{"compound": "Sc5N4P", "space_group": "C2/m", "system": "-1.5% uniaxial strain along [010]", "method": "SCAN", "density of states within about 0.2 eV of the Fermi level [states/eV per atom]": 0.088}